Calculated properties

Formula	Functional	Result
tetragonal NaMgAs(001) deposited on orthorhombic As2O5(100)	r²SCAN+rVV10 with HSE06 band edges	valence offset (film less substrate) 3.74 eV; conduction offset (film less substrate) 1.71 eV
Pbam PbZrO3(100) on Pnma SrZrO3(001), fit 3	r²SCAN+rVV10 with HSE06 band edges	valence offset (film less substrate) 1.69 eV; conduction offset (film less substrate) -0.0764 eV
cubic GaSb(110) deposited on cubic CuI(110)	r²SCAN+rVV10 with HSE06 band edges	valence offset (film less substrate) 0.969 eV; conduction offset (film less substrate) -0.972 eV
hexagonal Mg(0001)/hexagonal Si3N4(10-10) junction	r²SCAN+rVV10	shortest distance across 2.05 Å; interface dipole -1.45 eV